Computed values

A neutral Ga antisite on the Cu site in ordered CuAl$_{0.5}$Ga$_{0.5}$O$_2$ [P$\bar{3}$m1, No. 164] (32-site supercell, all Δμ = 0 relative to the elemental phases) was studied in DFT (PBE) (remark: doubtful: it includes the strain energy of another functional's geometry), where its E$_{form}$ equals 0.49 eV.

Within DFT (PBE), ordered Sn$_{0.2}$Si$_{0.8}$C [R3m, No. 160] is found to have a calculated largest eigenvalue gap in the neighborhood of the Fermi level of 1.088 eV and a calculated ε(lowest unoccupied) − ε(highest occupied) of 1.088 eV.